DFT results

r2SCAN+rVV10 gives the reaction NH2* → NH* + H* (ligand's decomposition on a metal; following NH3 → NH2* + H) on bare Ir(111) surface (surface cell area 1.02 nm²) a net charge of the reacting N atom from Bader analysis of the transition state of -0.98 e and a net charge of the reacting H atom from Bader analysis of the transition state of 0.15 e. r2SCAN+rVV10 gives the reaction Ga(C2H5)3(g) → Ga(C2H5)2* + C2H5* (dissociative adsorption; Ga(C2H5)2 goes to the N atom and C2H5 to the In atom) at two bonded surface atoms (bare In and bare N) on adsorbate-free InN(11-20) (surface cell area 1.40 nm²) a net charge of the reacting N atom from Bader analysis of the transition state of -1.57 e, a net charge of the reacting In atom from Bader analysis of the transition state of 1.51 e, a net charge of the reacting Ga atom from Bader analysis of the transition state of 1.37 e and a net charge of the reacting C atom from Bader analysis of the transition state of -0.47 e. r2SCAN+rVV10 gives the etch step (*N)3SiF + HF(g) → (*N)2SiF2 + *NH (HF breaking the Si-N back bond) on β-phase Si3N4 (10-10) surface functionalized with NH2 at 4.5 groups/nm² and NH at 4.5 groups/nm² (1.32 nm² supercell) (remark: charges from the smooth valence density) a Bader charge Q_B (reacting N, TS) of -2.17 e, a Bader charge Q_B (reacting Si, TS) of 3.11 e, a Bader charge Q_B (reacting F, TS) of -0.80 e and a Bader charge Q_B (reacting H, TS) of 0.59 e.